Calculated properties

[r²SCAN molecular dynamics] InGaAs2, recoiling As atom, CuAu-ordered zinc blende structure, bonded to 2 Ga and 2 In, 144-atom cell at 0 K, kicked along [1 -0.47 -0.69], 56° from pointing at a bonded neighbour, on a line that passes 1.2 Å from the In atom 4.8 Å ahead (remark: not checked against measurements): minimum recoil energy to leave any persistent lattice defect = 12.5 eV, threshold displacement energy for Frenkel pair formation (not necessarily involving the struck atom) = 12.5 eV
[r²SCAN molecular dynamics] aluminum arsenide [F4̄3m, #216], struck Al lattice atom, 4-fold coordinated by As, 144 atoms in the cell, 0 K, knock-on direction ≈3° from [100] and 53° from an outward bond vector, As atom 4.3 Å ahead and 1.8 Å off that line (remark: not checked against measurements): minimum recoil energy to leave any persistent lattice defect = 23.7 eV, threshold displacement energy for Frenkel pair formation (not necessarily involving the struck atom) = 23.7 eV
[r²SCAN molecular dynamics] silica, struck Si lattice atom, α-quartz type, PKA coordinated by 4 O, 180-atom supercell, 0 K, recoil direction [-0.41 0.18 0.24 -1], 51° from the direction to a bonded neighbor, impact parameter 1.2 Å with the O atom 1.1 Å ahead (remark: this method missed its lab check in oxides): minimum recoil energy to leave any persistent lattice defect = 31.1 eV
[r²SCAN molecular dynamics] Sb2Te3, recoiling Te atom, tetradymite structure, bonded to 3 Sb, 140-atom cell at 0 K, at r2SCAN+rVV10's lattice, kicked along [0.93 -1 0.07 0.06], 19° from pointing at a bonded neighbour, on a line that passes 1.0 Å from the Sb atom 2.8 Å ahead (remark: not checked against measurements): minimum recoil energy to leave any persistent lattice defect = 18.0 eV, threshold displacement energy for Frenkel pair formation (not necessarily involving the struck atom) = 18.0 eV